Calculated properties

Within DFT-HSE06, near-interfacial Si-site C in the SiO<sub>2</sub>/4H-SiC(1-100) system (4-fold C-coordinated site in 4H-SiC, 2.8 Å away from interface 1) (remark: one site in one model; one charge is only metastable; this method missed its lab check) is found to have a thermodynamic charge-state transition energy (0/-1) measured from the valence band top of 4H-SiC of 3.49 eV, a 0/-1 transition level below the CBM of 4H-SiC of -0.36 eV, a (0/-1) charge transition level above the a-SiO<sub>2</sub> VBM of 5.64 eV and an E<sub>c</sub> − E(0/-1), amorphous SiO<sub>2</sub> of 1.83 eV.